Computed values

## Hf₄InN₃ (P6₃/mmc), O incorporated on the N sublattice (site 2 of 2), 1 in 18
DFT-r2SCAN results
density of states within about 0.4 eV of the Fermi level: 0.273 states/eV per atom

## Zr2InN (R-3m)
DFT-PBEsol results
energy of formation: -1.2 eV/atom

## Ge2Si3 (I-4m2), As substituting for Si (site 2 of 3), 1 in 18
r2SCAN+rVV10 results
remark: doubtful: it includes the strain energy of another functional's geometry
substitution energy: 0.6 eV

## NaIrS₂(112̄0) (P3̄m1), 9.1 Å film
DFT-HSE06 results
calculated band gap: 1.2 eV

## Bi₂InS₄Cl (C2/m)
r2SCAN+rVV10 results
calculated widest gap near the Fermi level: 1.935 eV
calculated gap between filled and empty levels: 1.935 eV

## Cr₂InTe₄ (I4₁/amd), Ni incorporated on the Cr sublattice, 1 in 8
DFT-PBEsol results
remark: doubtful
lattice constant a: 8.174 Å
lattice constant c: 11.60 Å
mean distance from the doped site to its 6 nearest neighbours: 2.632 Å
change in volume per atom: -1.446 %

## Cd₄S₃Se(110) (Pmn2₁), 10.9 Å film
r2SCAN+SOC results
remark: doubtful: it includes the strain energy of another functional's geometry
surface energy: 0.4 J/m2

## 2H-NbTe₂ (P6₃/mmc)
mBEEF results
density of states within about 0.4 eV of the Fermi level: 0.743 states/eV per atom